DFT results

gallium nitride (GaN), Zn_Ga–F_i, charge -1, spin 1/2, about Cs symmetry, nucleus: Ga with 4 N at 1.94 to 1.96 Å, 1.94 Å from the atom with the most spin, mean of 2 alike by r2SCAN on HSE06 geometries → quadrupole coupling eQVzz/h of ⁶⁹Ga 18.5 MHz, net spin on the atom (in its Voronoi cell) -0.008 electrons
beta-gallium oxide [C2/m, no. 12], W_Ga, charge +1, spin 1, on the Ga site with 6 O at a mean 2.00 Å, about C1 symmetry, nucleus: Ga with 4 O at 1.82 to 1.87 Å, 3.36 Å from the atom with the most spin by DFT-HSE06 → quadrupole coupling eQVzz/h of ⁶⁹Ga 19.3 MHz, field-gradient asymmetry η 0.10, net spin on the atom (in its Voronoi cell) 0.007 electrons, net s spin on the atom (in its PAW sphere) 0.004 electrons, net p spin on the atom (in its PAW sphere) 0.004 electrons, net d spin on the atom (in its PAW sphere) 0.001 electrons